RbSO2Br (Pmmn, #59); r2SCAN+rVV10; incompressibility: 16 GPa
Sc3ZrRu4 (R-3m, #166); r2SCAN; incompressibility: 163 GPa
Zr4Ir3 (R-3m); r2SCAN; incompressibility: 171 GPa
Mg3BiSb (P3m1, #156); r2SCAN+rVV10; incompressibility: 45 GPa
Ba2CuPoO6 (Fm-3m); r2SCAN; incompressibility: 129 GPa
MgB2C2 (Pnnm); r2SCAN; incompressibility: 147 GPa
TlCuTiTe3 (P21/m, #11); r2SCAN+rVV10; incompressibility: 36 GPa
CaRhGa (P4/nmm, #129); r2SCAN; incompressibility: 59 GPa
TbWB4 (Pbam, #55); r2SCAN; incompressibility: 230 GPa
RhPd2PtSn2 (Pmc21); r2SCAN; incompressibility: 161 GPa
Ba3WO5Cl2 (Cmcm, #63); r2SCAN; incompressibility: 47 GPa
Fe2(PO4)Cl (C2/c, #15); r2SCAN+U; incompressibility: 94 GPa
Sr2RhAuAl4 (Amm2, #38); r2SCAN; incompressibility: 58 GPa
SmCuPb (P63/mmc, #194); r2SCAN; incompressibility: 73 GPa
CuInSiSe4 (I-4, #82); r2SCAN+rVV10; incompressibility: 42 GPa
Ca3Sn (P63/m); r2SCAN; incompressibility: 26 GPa
Ti2V2O7 (P1, #1); r2SCAN+U; incompressibility: 123 GPa
C20H32Ag2N6O6P2 (P-1, #2); r2SCAN+rVV10; incompressibility: 21 GPa
ZrCoNiAl (F-43m, #216); r2SCAN; incompressibility: 158 GPa
V2Si (Pnma, #62); r2SCAN; incompressibility: 202 GPa
MgZrCoRh (F-43m, #216); r2SCAN; incompressibility: 131 GPa
FeN2F2 (C2/m, #12); r2SCAN+rVV10; incompressibility: 24 GPa
Cu2RhIn (P4/mmm); r2SCAN; incompressibility: 159 GPa
Co2SeS (P2, #3); r2SCAN+rVV10; incompressibility: 26 GPa